Calculated properties

ScAl<sub>7</sub>N<sub>8</sub> (Cm, monoclinic), Au substitutional on Sc (Au<sub>Sc</sub>), an ordered alloy by r2SCAN → d<sub>NN</sub>(Au–N) at q = -2 2.16 Å, magnitude of the Au displacement from its lattice site for defect charge -2 0.36 Å
c-BN, Au substitutional on B (Au<sub>B</sub>) by DD-RSH-CAM → d<sub>NN</sub>(Au–N) at q = -1 1.94 Å, magnitude of the Au displacement from its lattice site for defect charge -1 0.03 Å, d<sub>NN</sub>(Au–N) at q = -2 1.96 Å, magnitude of the Au displacement from its lattice site for defect charge -2 0.01 Å